compound & system & theory & remark & Ga 2p XPS binding energy shift vs. the mean over Ga atoms in the defect-free film [eV] \\
\hline
reduced-density amorphous InGaZnO$_{4}$ (ρ = 4.75 g cm⁻³) & Ga atom (neighbours O at 1.83, 1.85 and 1.86 Å; H at 1.60 Å; nearest metal Zn at 3.12 Å; 1.6 Å from the defect) at an O vacancy holding one H (charge +1; as H on metal; the missing O was bonded to 2 In, 1 Ga and 1 Zn; nearest metals Zn at 2.1 Å, Ga at 2.2 Å, In at 2.6 Å, In at 2.7 Å and Ga at 3.3 Å) & HSE06 ΔSCF on r2SCAN geometries & not checked against measurements; a learned potential made the glass; without the cell's charged background, about 0.2 eV higher per unit of positive charge & -0.09 \\